Computed values

gas-phase dissociation Al(Me-amd) → Al + Me-amd, Me-amd: N,N'-dimethylacetamidinato
functional: ωB97M-V//ωB97X-D3(BJ)
remark: not checked against measurements
bond dissociation energy at 0 K: 4.41 eV

reaction RuCl₂Br₂(g) → RuCl₂Br(g) + Br(g)
functional: r²SCAN-D4//ωB97X-D3(BJ)
remark: not checked against measurements
bond dissociation energy at 0 K: 2.15 eV

homolytic cleavage of the Zr–H bond in gaseous ZrH
functional: ωB97M-V//ωB97X-D3(BJ)
remark: not checked against measurements; a ground state's spin is unsure; an atom's spin-orbit lowering may be too small
bond dissociation energy at 0 K: 2.50 eV

gas-phase dissociation GaH3(NMe3) → GaH3 + NMe3
functional: ωB97M-V//ωB97X-D3(BJ)
remark: not checked against measurements
bond dissociation energy at 0 K: 1.06 eV

reaction InCl₂(NC₄H₈)(g) → InCl(NC₄H₈)(g) + Cl(g), ligand: pyrrolidino
functional: r²SCAN-D4//ωB97X-D3(BJ)
remark: not checked against measurements
bond dissociation energy at 0 K: 3.49 eV

loss of NH₂ from SnCl₃(NH₂) to give SnCl₃ in the gas phase
functional: PBE0-D3(BJ)//ωB97X-D3(BJ)
remark: not checked against measurements
bond dissociation energy at 0 K: 2.88 eV

reaction TaH₂F(g) → TaH₂(g) + F(g)
functional: CCSD(T)//ωB97X-D3(BJ)
remark: not checked against measurements; a ground state's spin is unsure
bond dissociation energy at 0 K: 6.91 eV

the gas-phase dissociation RhH(CO)2 → Rh(CO)2 + H
functional: PBE0-D3(BJ)//ωB97X-D3(BJ)
remark: not checked against measurements
bond dissociation energy at 0 K: 2.78 eV